Simulation summary

ZnMgCd4Se5Te in Cm (ε_biax = -3% in the (001) plane) was studied in r²SCAN+SOC, where its E(ε) − E(0) equals 10.89 meV/atom and its average of the two in-plane principal stresses (tension taken as positive) equals -2.091 GPa.

Within DFT (r2SCAN), GaInLi2Se4 in I-4 (+2% [001] uniaxial strain) is found to have an E(ε) − E(0) of 0.838 meV/atom and an axial stress under uniaxial loading (tensile positive) of 0.559 GPa.

TlRb3Cl4 in I4/mmm (biaxially strained by +3% in the (100) plane, cell otherwise fixed) was studied in DFT (r2SCAN), where its E(ε) − E(0) equals 8.387 meV/atom and its average of the two in-plane principal stresses (tension taken as positive) equals 1.150 GPa.

BiVO5 in C2/c (ε_biax = +0.75% in the (001) plane) was studied in PET-OMat-S+D3(BJ) (machine-learned potential), where its E(ε) − E(0) equals 0.427 meV/atom and its average of the two in-plane principal stresses (tension taken as positive) equals 0.546 GPa.

PdMgSrGe2 in I-4m2 (under +1.5% shear between [100] and [001]) was studied in PET-OMat-S (machine-learned potential), where its E(ε) − E(0) equals 0.637 meV/atom and its τ equals 0.654 GPa.

Within SCAN+rVV10, wurtzite AlN (-0.5% [0001] uniaxial strain) is found to have an E(ε) − E(0) of 0.326 meV/atom and an axial stress under uniaxial loading (tensile positive) of -1.725 GPa.

β-HgS in F-43m (-0.5% uniaxial strain along [001]) was studied in DFT-PBEsol, where its E(ε) − E(0) equals 0.028 meV/atom and its axial stress under uniaxial loading (tensile positive) equals -0.101 GPa.

TaNO in C2/m (-2.4% biaxial strain in the (001) plane, other dimensions held) was studied in CHGNet 0.3.0+D3(BJ) (machine-learned potential), where its E(ε) − E(0) equals 22.70 meV/atom and its average of the two in-plane principal stresses (tension taken as positive) equals -11.96 GPa.

Within SevenNet-0+D3(BJ) (machine-learned potential), Sr2Ba2P2O in I4/mmm (ε_biax = -1% in the (001) plane) is found to have an E(ε) − E(0) of 1.807 meV/atom and an average of the two in-plane principal stresses (tension taken as positive) of -1.067 GPa.

Lu3LaN2Se2F2 in Cm (ε_biax = -1% in the (010) plane) was studied in DFT (r2SCAN), where its E(ε) − E(0) equals 1.713 meV/atom and its average of the two in-plane principal stresses (tension taken as positive) equals -1.480 GPa.

Within optB88-vdW, Ga3AgBa in I4mm (ε_biax = +1.6% in the (001) plane) (remark: doubtful) is found to have an E(ε) − E(0) of 2.454 meV/atom.

Within r²SCAN+D3(BJ), Li2TeIBr5 in Cm (-2% [100] uniaxial strain) is found to have an E(ε) − E(0) of 1.331 meV/atom and an axial stress under uniaxial loading (tensile positive) of -0.744 GPa.